{"compound": "La_Al at the 180° domain wall parallel to (21-30) in hexagonal wurtzite AlN", "system": "stepped IDB* (a kink each 2½ cells), propagating through movement of those kinks, net defect charge 0, one defect in each 82 Å² of wall", "method": "PBEsol on r2SCAN+rVV10 geometries", "remark": "not checked against measurements", "barrier for the wall to step through the defect (easier direction) [eV]": 0.662, "barrier for the wall to step through the defect (harder direction) [eV]": 0.726, "highest overall climb for the wall to pass the defect (easier direction) [eV]": 1.105, "highest overall climb for the wall to pass the defect (harder direction) [eV]": 1.133, "barrier for the same area of wall without the defect [eV]": 0.940}
{"compound": "Y_Al at the 180° domain wall parallel to (10-10) in hexagonal wurtzite AlN", "system": "motion of a zigzag IDB* constrained to be planar, biaxial basal strain Δa/a = +2%, one defect (q = 0) in each 93 Å² of wall", "method": "HSE06 on r2SCAN+rVV10 geometries", "remark": "not checked against measurements", "barrier for the wall to step through the defect (easier direction) [eV]": 2.529, "barrier for the wall to step through the defect (harder direction) [eV]": 2.733, "highest overall climb for the wall to pass the defect (easier direction) [eV]": 2.646, "highest overall climb for the wall to pass the defect (harder direction) [eV]": 2.733, "barrier for the same area of wall without the defect [eV]": 2.491}
{"compound": "substitutional La_Hf defect at the (010) 180° domain wall of Pca2_1 Hf0.5Zr0.5O2", "system": "with the tetragonal pattern kept and the polar layers in register, cations ordered in planes that alternate along c, at -2% biaxial strain across the polar axis, charge -1, defect at (0, 0, 0) of the non-polar parent's cell, one defect per 53 Å² of wall, wall moving with oxygen staying in its cation tetrahedron", "method": "r2SCAN on r2SCAN+rVV10 geometries", "remark": "not checked against measurements; the periodic cell distorts the wall's potential step; a lower state, in which the wall leaves or distant rows reverse, isn't counted; corrected for a drift in the clean cell's energy; uncorrected for its images' field, which can attract the wall", "barrier for the wall to step through the defect (easier direction) [eV]": 0.163, "barrier for the wall to step through the defect (harder direction) [eV]": 0.192}
{"compound": "O_N at the 180° domain wall parallel to (10-10) in hexagonal wurtzite AlN", "system": "motion of a zigzag IDB* constrained to be planar, biaxial basal strain Δa/a = -2%, one defect (q = +1) in each 92 Å² of wall", "method": "r2SCAN on r2SCAN+rVV10 geometries", "remark": "not checked against measurements; uncorrected for its images' field, which can attract the wall", "barrier for the wall to step through the defect (easier direction) [eV]": 3.559, "barrier for the wall to step through the defect (harder direction) [eV]": 3.813, "highest overall climb for the wall to pass the defect (easier direction) [eV]": 3.953, "highest overall climb for the wall to pass the defect (harder direction) [eV]": 4.004}
{"compound": "Si_Zn at the 180° domain wall parallel to (21-30) in hexagonal wurtzite ZnO", "system": "stepped IDB* (a kink each 2½ cells), propagating through movement of those kinks, net defect charge +2, one defect in each 89 Å² of wall", "method": "r2SCAN on r2SCAN+rVV10 geometries", "remark": "not checked against measurements; uncorrected for its images' field, which can attract the wall", "barrier for the wall to step through the defect (easier direction) [eV]": 0.897, "barrier for the wall to step through the defect (harder direction) [eV]": 0.907, "highest overall climb for the wall to pass the defect (easier direction) [eV]": 0.897, "highest overall climb for the wall to pass the defect (harder direction) [eV]": 1.021}
{"compound": "substitutional Zr_Hf defect at the (010) 180° domain wall of Pca2_1 Hf0.5Zr0.5O2", "system": "with the tetragonal pattern kept and the polar layers in register, cations ordered in planes that alternate along c, at -2% biaxial strain across the polar axis, charge 0, defect at (0, 0, 0) of the non-polar parent's cell, one defect per 53 Å² of wall, wall moving with oxygen staying in its cation tetrahedron", "method": "r2SCAN+rVV10", "remark": "not checked against measurements; corrected for a drift in the clean cell's energy", "barrier for the wall to step through the defect (easier direction) [eV]": 0.116, "barrier for the wall to step through the defect (harder direction) [eV]": 0.167, "highest overall climb for the wall to pass the defect (easier direction) [eV]": 0.192, "highest overall climb for the wall to pass the defect (harder direction) [eV]": 0.202}
{"compound": "Sc_Ga at the 180° domain wall parallel to (21-30) in hexagonal wurtzite GaN", "system": "stepped IDB* (a kink each 2½ cells), propagating through movement of those kinks, net defect charge 0, one defect in each 87 Å² of wall", "method": "r2SCAN on r2SCAN+rVV10 geometries", "remark": "not checked against measurements", "barrier for the wall to step through the defect (easier direction) [eV]": 0.940, "barrier for the wall to step through the defect (harder direction) [eV]": 0.946, "highest overall climb for the wall to pass the defect (easier direction) [eV]": 1.252, "highest overall climb for the wall to pass the defect (harder direction) [eV]": 1.284, "barrier for the same area of wall without the defect [eV]": 1.135}
{"compound": "substitutional La_Hf defect at the (100) 180° domain wall of Pca2_1 HfO2", "system": "tetragonal order parameter of equal sign on both sides, polar layers in registry, charge q = -1, defect at (0.5, 0, 0.5) referred to the nonpolar parent cell, 51 Å² of wall per defect, wall moves by O shifting within its tetrahedral cation cage", "method": "HSE06 on r2SCAN+rVV10 geometries", "remark": "not checked against measurements; the fixed cell favours places midway through a step; depends on the cell's width; uncorrected for its images' field, which can attract the wall", "barrier for the wall to step through the defect (easier direction) [eV]": 0.015, "barrier for the wall to step through the defect (harder direction) [eV]": 0.017, "highest overall climb for the wall to pass the defect (easier direction) [eV]": 0.428, "highest overall climb for the wall to pass the defect (harder direction) [eV]": 0.430}
{"compound": "Ba_Al at the 180° domain wall parallel to (10-10) in hexagonal wurtzite AlN", "system": "IDB*-type inversion domain wall (zigzag), defect in the -1 charge state, areal defect density 1/93 Å⁻², flat-wall migration", "method": "r2SCAN on r2SCAN+rVV10 geometries", "remark": "not checked against measurements; uncorrected for its images' field, which can attract the wall", "barrier for the wall to step through the defect (easier direction) [eV]": 3.942, "barrier for the wall to step through the defect (harder direction) [eV]": 4.032, "highest overall climb for the wall to pass the defect (easier direction) [eV]": 4.197, "highest overall climb for the wall to pass the defect (harder direction) [eV]": 4.316}
{"compound": "Zn in place of Al at the 180° domain wall on (10-10) in wurtzite AlN", "system": "the zigzag inversion boundary IDB*, charge -1, one defect per 93 Å² of wall, wall moving held flat", "method": "PBEsol on r2SCAN+rVV10 geometries", "remark": "not checked against measurements; uncorrected for its images' field, which can attract the wall", "barrier for the wall to step through the defect (easier direction) [eV]": 2.783, "barrier for the wall to step through the defect (harder direction) [eV]": 3.001, "highest overall climb for the wall to pass the defect (easier direction) [eV]": 3.001, "highest overall climb for the wall to pass the defect (harder direction) [eV]": 3.014}
{"compound": "P_N at the 180° domain wall parallel to (10-10) in hexagonal wurtzite GaN", "system": "IDB*-type inversion domain wall (zigzag), defect in the 0 charge state, areal defect density 1/99 Å⁻², flat-wall migration", "method": "LDA on r2SCAN+rVV10 geometries", "remark": "not checked against measurements", "barrier for the wall to step through the defect (easier direction) [eV]": 3.541, "barrier for the wall to step through the defect (harder direction) [eV]": 3.596, "highest overall climb for the wall to pass the defect (easier direction) [eV]": 3.708, "highest overall climb for the wall to pass the defect (harder direction) [eV]": 3.724, "barrier for the same area of wall without the defect [eV]": 3.459}
{"compound": "B_Al at the 180° domain wall parallel to (10-10) in hexagonal wurtzite AlN", "system": "motion of a zigzag IDB* constrained to be planar, biaxial basal strain Δa/a = -2%, one defect (q = 0) in each 92 Å² of wall", "method": "LDA on r2SCAN+rVV10 geometries", "remark": "not checked against measurements", "barrier for the wall to step through the defect (easier direction) [eV]": 3.376, "barrier for the wall to step through the defect (harder direction) [eV]": 3.462, "highest overall climb for the wall to pass the defect (easier direction) [eV]": 3.917, "highest overall climb for the wall to pass the defect (harder direction) [eV]": 3.917, "barrier for the same area of wall without the defect [eV]": 3.702}
{"compound": "oxygen vacancy located in the (100) 180° domain wall of tetragonal BaTiO3", "system": "biaxially clamped to SrTiO3 along a and b, defect charge state +2, located at (0, 0.5, 0.5) of the paraelectric parent cell, periodic wall area 65 Å² per defect, wall moved without bending", "method": "LDA on r2SCAN+rVV10 geometries", "remark": "not checked against measurements; uncorrected for its images' field, which can attract the wall; may not be converged with the cell's length", "barrier for the wall to step through the defect (easier direction) [eV]": 0.304, "barrier for the wall to step through the defect (harder direction) [eV]": 0.340, "highest overall climb for the wall to pass the defect (easier direction) [eV]": 0.399, "highest overall climb for the wall to pass the defect (harder direction) [eV]": 0.399}
{"compound": "protonic defect bonded to O at the (010) 180° domain wall of ferroelectric orthorhombic HfO2 (space group Pca2₁)", "system": "opposite tetragonal-mode signs in the two domains, no polar-layer offset (locally Pbca), q = +1, defect at nonpolar parent coordinates (0.25, 0.75, 0.25), 3-coordinate O site, 53 Å² of DW per defect, DW motion with O crossing the cation plane", "method": "HSE06 on r2SCAN+rVV10 geometries", "remark": "not checked against measurements; uncorrected for its images' field, which can attract the wall", "barrier for the wall to step through the defect (easier direction) [eV]": 0.889, "barrier for the wall to step through the defect (harder direction) [eV]": 0.937, "highest overall climb for the wall to pass the defect (easier direction) [eV]": 1.037, "highest overall climb for the wall to pass the defect (harder direction) [eV]": 1.056}
{"compound": "V_N at a (21-30) 180° domain wall in wurtzite AlN", "system": "stepped IDB* (a kink each 2½ cells), propagating through movement of those kinks, net defect charge +1, one defect in each 82 Å² of wall", "method": "HSE06 on r2SCAN+rVV10 geometries", "remark": "not checked against measurements; uncorrected for its images' field, which can attract the wall", "barrier for the wall to step through the defect (easier direction) [eV]": 0.616, "barrier for the wall to step through the defect (harder direction) [eV]": 0.618, "highest overall climb for the wall to pass the defect (easier direction) [eV]": 1.228, "highest overall climb for the wall to pass the defect (harder direction) [eV]": 1.268}
{"compound": "Yb_Al at the 180° domain wall parallel to (11-20) in hexagonal wurtzite AlN", "system": "armchair IDB, q = 0, 1 defect per 107 Å² of wall, rigid planar wall motion", "method": "r2SCAN+rVV10", "remark": "not checked against measurements", "barrier for the wall to step through the defect (easier direction) [eV]": 1.854, "barrier for the wall to step through the defect (harder direction) [eV]": 1.854, "highest overall climb for the wall to pass the defect (easier direction) [eV]": 2.146, "highest overall climb for the wall to pass the defect (harder direction) [eV]": 2.146, "barrier for the same area of wall without the defect [eV]": 2.042}
{"compound": "substitutional Y_Hf defect at the (010) 180° domain wall of Pca2_1 Hf0.5Zr0.5O2", "system": "with the tetragonal pattern reversed and the polar layers in register, which is locally Pbca, cations ordered in planes that alternate along c, at +1% biaxial strain across the polar axis, charge -1, defect at (0, 0, 0) of the non-polar parent's cell, one defect per 53 Å² of wall, wall moving with oxygen crossing the cation plane", "method": "PBEsol on r2SCAN+rVV10 geometries", "remark": "not checked against measurements; uncorrected for its images' field, which can attract the wall", "barrier for the wall to step through the defect (easier direction) [eV]": 0.838, "barrier for the wall to step through the defect (harder direction) [eV]": 0.865, "highest overall climb for the wall to pass the defect (easier direction) [eV]": 0.838, "highest overall climb for the wall to pass the defect (harder direction) [eV]": 0.865}
{"compound": "O vacancy at the 180° domain wall on (010) in polar orthorhombic (Pca2₁) HfO2", "system": "with the tetragonal pattern reversed and the polar layers in register, which is locally Pbca, at +1% biaxial strain across the polar axis, charge 0, defect at (0.25, 0.25, 0.25) of the non-polar parent's cell, 4-fold O site, one defect per 53 Å² of wall, wall moving with oxygen crossing the cation plane", "method": "r2SCAN+rVV10", "remark": "not checked against measurements", "barrier for the wall to step through the defect (easier direction) [eV]": 0.898, "barrier for the wall to step through the defect (harder direction) [eV]": 0.898, "highest overall climb for the wall to pass the defect (easier direction) [eV]": 0.898, "highest overall climb for the wall to pass the defect (harder direction) [eV]": 0.902, "barrier for the same area of wall without the defect [eV]": 0.860}
{"compound": "V_O at a (10-10) 180° domain wall in wurtzite ZnO", "system": "IDB*-type inversion domain wall (zigzag), defect in the +2 charge state, areal defect density 1/101 Å⁻², flat-wall migration", "method": "r2SCAN+rVV10", "remark": "not checked against measurements; uncorrected for its images' field, which can attract the wall", "barrier for the wall to step through the defect (easier direction) [eV]": 0.851, "barrier for the wall to step through the defect (harder direction) [eV]": 1.345, "highest overall climb for the wall to pass the defect (easier direction) [eV]": 1.788, "highest overall climb for the wall to pass the defect (harder direction) [eV]": 1.889}
{"compound": "V-on-Nb substitutional defect at the 180° ferroelectric domain wall parallel to (11-20) in R3c LiNbO3", "system": "Y-type wall, q = 0, defect at (0.5, 0.5, 0.5) in the rhombohedral cell of the paraelectric parent, 82 Å² of wall per defect", "method": "r2SCAN+rVV10", "remark": "not checked against measurements", "barrier for the wall to step through the defect (easier direction) [eV]": 0.318, "barrier for the wall to step through the defect (harder direction) [eV]": 0.318, "highest overall climb for the wall to pass the defect (easier direction) [eV]": 0.445, "highest overall climb for the wall to pass the defect (harder direction) [eV]": 0.445, "barrier for the same area of wall without the defect [eV]": 0.212}
{"compound": "Al in place of Hf paired with a vacancy of O at the 180° domain wall on (010) in polar orthorhombic (Pca21) HfO2", "system": "with the tetragonal pattern reversed and the polar layers in register, which is locally Pbca, charge +1, defect at (0, 0, 0) and (0.25, -0.25, 0.25) of the non-polar parent's cell, 3-fold O site, one defect per 53 Å² of wall, wall moving with oxygen crossing the cation plane", "method": "r2SCAN+rVV10", "remark": "not checked against measurements; uncorrected for its images' field, which can attract the wall", "barrier for the wall to step through the defect (easier direction) [eV]": 0.978, "barrier for the wall to step through the defect (harder direction) [eV]": 1.079, "highest overall climb for the wall to pass the defect (easier direction) [eV]": 1.141, "highest overall climb for the wall to pass the defect (harder direction) [eV]": 1.142}
{"compound": "Zr-for-Ti substitution at the (100) 180° domain wall of tetragonal PbTiO3", "system": "biaxially clamped to SrTiO3 along a and b, defect charge state 0, located at (0.5, 0.5, 0.5) of the paraelectric parent cell, periodic wall area 145 Å² per defect, wall moved without bending", "method": "LDA on r2SCAN+rVV10 geometries", "remark": "not checked against measurements; may not be converged with the cell's length", "barrier for the wall to step through the defect (easier direction) [eV]": 0.690, "barrier for the wall to step through the defect (harder direction) [eV]": 0.690, "highest overall climb for the wall to pass the defect (easier direction) [eV]": 0.940, "highest overall climb for the wall to pass the defect (harder direction) [eV]": 0.940, "barrier for the same area of wall without the defect [eV]": 0.849}
{"compound": "wurtzite AlN with Sc on an Al site paired with a vacant N site at the 180° domain wall on (11-20)", "system": "IDB in the armchair configuration, complex in the +1 charge state occupying (0.333, 0.667, 0) and (0.333, 0.667, -0.5) of the nonpolar parent structure, one every 107 Å² of wall, wall moves with no bowing or kinks allowed", "method": "HSE06 on r2SCAN+rVV10 geometries", "remark": "not checked against measurements; uncorrected for its images' field, which can attract the wall", "barrier for the wall to step through the defect (easier direction) [eV]": 1.646, "barrier for the wall to step through the defect (harder direction) [eV]": 1.673, "highest overall climb for the wall to pass the defect (easier direction) [eV]": 2.209, "highest overall climb for the wall to pass the defect (harder direction) [eV]": 2.442}
{"compound": "Hf_Al at the 180° domain wall parallel to (21-30) in hexagonal wurtzite AlN", "system": "IDB*, 1 kink/2½ cells, kinks shift with the DW step, ε_biaxial = +4% ⊥ polar axis, q = +1, 1 defect/83 Å² of DW", "method": "r2SCAN on r2SCAN+rVV10 geometries", "remark": "not checked against measurements; uncorrected for its images' field, which can attract the wall", "barrier for the wall to step through the defect (easier direction) [eV]": 0.456, "barrier for the wall to step through the defect (harder direction) [eV]": 0.461, "highest overall climb for the wall to pass the defect (easier direction) [eV]": 0.812, "highest overall climb for the wall to pass the defect (harder direction) [eV]": 0.819}
{"compound": "Ta in place of Hf paired with N in place of O at the 180° domain wall on (010) in polar orthorhombic (Pca21) HfO2", "system": "with the tetragonal pattern reversed and the polar layers in register, which is locally Pbca, charge 0, defect at (0, 0, 0) and (0.25, -0.25, 0.25) of the non-polar parent's cell, 3-fold O site, one defect per 53 Å² of wall, wall moving with oxygen crossing the cation plane", "method": "PBEsol on r2SCAN+rVV10 geometries", "remark": "not checked against measurements", "barrier for the wall to step through the defect (easier direction) [eV]": 0.821, "barrier for the wall to step through the defect (harder direction) [eV]": 0.919, "highest overall climb for the wall to pass the defect (easier direction) [eV]": 0.888, "highest overall climb for the wall to pass the defect (harder direction) [eV]": 0.919, "barrier for the same area of wall without the defect [eV]": 0.806}
{"compound": "Li_Zn at the 180° domain wall parallel to (11-20) in hexagonal wurtzite ZnO", "system": "armchair IDB, q = -1, 1 defect per 116 Å² of wall, rigid planar wall motion", "method": "HSE06 on r2SCAN+rVV10 geometries", "remark": "not checked against measurements; uncorrected for its images' field, which can attract the wall", "barrier for the wall to step through the defect (easier direction) [eV]": 0.934, "barrier for the wall to step through the defect (harder direction) [eV]": 0.934, "highest overall climb for the wall to pass the defect (easier direction) [eV]": 0.990, "highest overall climb for the wall to pass the defect (harder direction) [eV]": 0.991}
{"compound": "Mg substituting for Al paired with O substituting for N at the 180° domain wall on (10-10) in wurtzite AlN", "system": "zigzag IDB*, defect charge 0 e, positions (0.333, 0.667, 0) and (0.333, 0.667, -0.5) in fractions of the non-polar parent unit cell, 1 defect/93 Å² of domain wall, wall constrained to stay flat while moving", "method": "r2SCAN on r2SCAN+rVV10 geometries", "remark": "not checked against measurements", "barrier for the wall to step through the defect (easier direction) [eV]": 3.062, "barrier for the wall to step through the defect (harder direction) [eV]": 3.227, "highest overall climb for the wall to pass the defect (easier direction) [eV]": 3.289, "highest overall climb for the wall to pass the defect (harder direction) [eV]": 3.718, "barrier for the same area of wall without the defect [eV]": 3.110}
{"compound": "Si in place of Hf paired with a vacancy of O at the 180° domain wall on (010) in polar orthorhombic (Pca21) Hf0.5Zr0.5O2", "system": "with the tetragonal pattern reversed and the polar layers in register, which is locally Pbca, cations ordered in planes that alternate along c, charge 0, defect at (0, 0, 0) and (0.25, -0.25, 0.25) of the non-polar parent's cell, 3-fold O site, one defect per 53 Å² of wall, wall moving with oxygen crossing the cation plane", "method": "r2SCAN on r2SCAN+rVV10 geometries", "remark": "not checked against measurements; the defect partly reverses its neighbours; a lower path may be missing; an upper bound", "barrier for the wall to step through the defect (easier direction) [eV]": 0.418, "barrier for the wall to step through the defect (harder direction) [eV]": 0.984, "highest overall climb for the wall to pass the defect (easier direction) [eV]": 1.721, "highest overall climb for the wall to pass the defect (harder direction) [eV]": 1.721}
{"compound": "C_N at the 180° domain wall parallel to (10-10) in hexagonal wurtzite AlN", "system": "motion of a zigzag IDB* constrained to be planar, biaxial basal strain Δa/a = -2%, one defect (q = -1) in each 92 Å² of wall", "method": "r2SCAN on r2SCAN+rVV10 geometries", "remark": "not checked against measurements; uncorrected for its images' field, which can attract the wall", "barrier for the wall to step through the defect (easier direction) [eV]": 3.561, "barrier for the wall to step through the defect (harder direction) [eV]": 3.733, "highest overall climb for the wall to pass the defect (easier direction) [eV]": 3.872, "highest overall climb for the wall to pass the defect (harder direction) [eV]": 3.892}
{"compound": "fluorine substituted for oxygen at the 180° domain wall on the (11-20) plane of LiNbO3 (space group R3c)", "system": "Y-type wall, q = +1, defect at (0.25, 0.625, 0.875) in the rhombohedral cell of the paraelectric parent, 82 Å² of wall per defect", "method": "r2SCAN on r2SCAN+rVV10 geometries", "remark": "not checked against measurements; uncorrected for its images' field, which can attract the wall", "barrier for the wall to step through the defect (easier direction) [eV]": 0.086, "barrier for the wall to step through the defect (harder direction) [eV]": 0.219, "highest overall climb for the wall to pass the defect (easier direction) [eV]": 0.268, "highest overall climb for the wall to pass the defect (harder direction) [eV]": 0.286}
{"compound": "Y_Hf + V_O complex at the (010)-plane 180° domain wall in Pca2₁ orthorhombic HfO2", "system": "with the tetragonal pattern reversed and the polar layers in register, which is locally Pbca, charge +1, defect at (0, 0, 0) and (0.25, -0.25, 0.25) of the non-polar parent's cell, 3-fold O site, one defect per 53 Å² of wall, wall moving with oxygen staying in its cation tetrahedron", "method": "r2SCAN+rVV10", "remark": "not checked against measurements; a lower path may be missing; uncorrected for its images' field, which can attract the wall", "barrier for the wall to step through the defect (easier direction) [eV]": 0.506, "barrier for the wall to step through the defect (harder direction) [eV]": 0.530, "highest overall climb for the wall to pass the defect (easier direction) [eV]": 2.193, "highest overall climb for the wall to pass the defect (harder direction) [eV]": 2.423}
{"compound": "proton bound to O at the 180° domain wall on (11-20) in R3c LiNbO3", "system": "Y-type wall, q = +1, defect at (0.875, 0.25, 0.625) in the rhombohedral cell of the paraelectric parent, 82 Å² of wall per defect", "method": "PBEsol on r2SCAN+rVV10 geometries", "remark": "not checked against measurements; uncorrected for its images' field, which can attract the wall", "barrier for the wall to step through the defect (easier direction) [eV]": 0.018, "barrier for the wall to step through the defect (harder direction) [eV]": 0.095, "highest overall climb for the wall to pass the defect (easier direction) [eV]": 0.580, "highest overall climb for the wall to pass the defect (harder direction) [eV]": 0.611}